Computed values

trigonal CoLaZn (P31m, No. 157) | hybrid DFT (HSE06) | density of states within about 0.4 eV of the Fermi energy: 0.514 states/eV per atom
RbK3In4Sb4H4 (R3m) | DFT (PBEsol) | electron effective mass: 0.07 m₀
Sr2GaSbP (P21/m), (010) surface, 4.4 Å film | HSE12 | calculated smallest direct gap: 0.368 eV
cubic ordered CuI0.75Cl0.25 (P-43m, No. 215) | DFT (r2SCAN) | ΔEf: -0.36 eV per atom
trigonal ordered GaP0.25As0.75 (P3m1, No. 156), neutral P_Ga defect (site 6 of 8), relative to the pure elements, supercell of 48 atoms | DFT (PBEsol) | E_form: 2.30 eV
AsGeY2, (010)-oriented slab, approximately 11 Å thick, indexed in the ordered unit cell, with Sc on the outermost Y sites | HLE17 (remark: doubtful: the run may have ended in a false, metastable or unconverged electronic or spin state) | vacuum work function: 5.27 eV
Ru4IrNi2 (P3m1) | AM05 | density of states within about 0.4 eV of the Fermi energy: 1.161 states/eV per atom
hexagonal AsN2PV4(11-20) surface (P-6m2, No. 187), t_film = 6.0 Å | HSEsol | calculated E_gap: 0.00 eV
rhombohedral Ca2LuO6Sb (R-3, No. 148), neutral V_Ca defect, 40-atom simulation cell | DFT (PBEsol) | net spin magnetisation per cell: 2 μB | largest atomic spin magnetic moment: 0.206 μB
monoclinic HfO8Ti2W (C2/m, No. 12), neutral W_Ti defect, 36-atom simulation cell | DFT (r2SCAN) | mean radial shift ⟨Δr⟩ of the defect's first neighbours (negative if inward): 0.013 Å | maximum atomic displacement in the host lattice: 0.055 Å
hexagonal CaGeIn (P63/mmc, No. 194), Ba_Ca defect (next to 6 Ge), 1 in every 12 substituted | DFT (PBEsol) | substitution energy E_sub: -0.25 eV
monoclinic Ni3Pt(010) surface (C2/m, No. 12), t_film = 6.5 Å | hybrid DFT (HSE06) (remark: doubtful: the cells may be in different spin or electronic states, so their differences needn't come from the stated change) | total magnetic moment per atom: 0.85 μB/atom
MgNi4Ag4 (I4/mmm) | SevenNet-l3i5 (machine-learned potential) | arithmetic mean of the Voigt and Reuss shear moduli: 34.47 GPa | VRH-averaged elastic modulus E: 94.15 GPa | C11: 164.6 GPa | C12: 72.74 GPa | C13: 108.8 GPa | C33: 144.4 GPa
orthorhombic IrRu3(100) surface (Imm2, No. 44), t_film = 4.1 Å | DFT (r2SCAN) | vacuum work function: 4.59 eV
tetragonal Ir3MgNb2(101) surface (P4/mmm, No. 123), t_film = 11.3 Å | DFT (PBEsol) | density of states within about 0.2 eV of the Fermi energy: 0.680 states/eV per atom
Fr2LiAlF6 (P-3m1), Ba substituting for Fr, 1 in 6 | r2SCAN+D4 | net spin magnetisation per cell: 0.926 μB | largest atomic spin magnetic moment: 0.084 μB
rhombohedral InPt4Sc3 (R-3m, No. 166) | DFT (r2SCAN) | volume: 17.7 Å3/atom
trigonal Be2LiNaP2(11-20) surface (P-3m1, No. 164), t_film = 9.1 Å | DFT (r2SCAN) | γ_surf: 0.78 J/m^2
tetragonal NpPd2Si2(100) surface (I4/mmm, No. 139), t_film = 4.0 Å | PBEsol+SOC (remark: not the ground state) | total magnetic moment per atom: 0.74 μB/atom
tetragonal PtV7(100) surface (I4/mmm, No. 139), t_film = 10.5 Å | r2SCAN+SOC | vacuum work function: 4.75 eV
antiperovskite Ba3SnO (Pm-3m), H substituting for O, 1 in 8 | hybrid DFT (HSE06) | net spin magnetisation per cell: 2.999 μB | largest atomic spin magnetic moment: 0.162 μB
orthorhombic CrMo5P4Zr (Amm2, No. 38) | DFT (PBEsol) | total magnetic moment per atom: 0.16 μB/atom
L12 TaIr3 (Pm-3m), (311) surface, 3.5 Å film | hybrid DFT (HSE06) | vacuum work function: 4.62 eV
rhombohedral BaTiO3 (R3m), Na substituting for Ti, 1 in 7 | SCAN | calculated largest energy gap near the Fermi level: 2.741 eV | calculated HOMO-LUMO gap: 0.000 eV [expt.: BaTiO3 (perovskite): band gap = 3.2 eV (approximate, undoped)]